Calculated properties

Task: estimate the rev-vdW-DF2 result for CdHg2SnTe4 in I-4.
Answer: mean electron effective mass 0.21 electron masses

Task: estimate the r2SCAN result for ZnHfN₂ in R-3m, rhombohedral.
Answer: mean electron effective mass 0.56 electron masses

Q: What does r2SCAN+D3(BJ) give for Cs2HfCl2I4 in C2/m (remark: doubtful)?
A: The mean electron effective mass is 1.54 electron masses.

Task: estimate the r2SCAN+D3(BJ)-ATM result for Ag2SiS3 in Cc.
Answer: mean electron effective mass 0.23 electron masses

Task: estimate the r2SCAN+D3(BJ) result for Li2PtO3 in C2/m.
Answer: mean electron effective mass 1.28 electron masses

Q: What does BEEF-vdW give for Ga₂SeTeS in Cc, monoclinic?
A: The mean electron effective mass is 0.16 electron masses.

As measured, CuGaS2 (I-42d) has an electron mass of 0.13 m_e (phase-shift-difference).
Q: What does WC give for CuAu-ordered CuGaS₂?
A: The mean electron effective mass is 0.11 electron masses.

Task: estimate the r2SCAN result for MgCd2Zn2O5 in Imm2.
Answer: mean electron effective mass 0.18 electron masses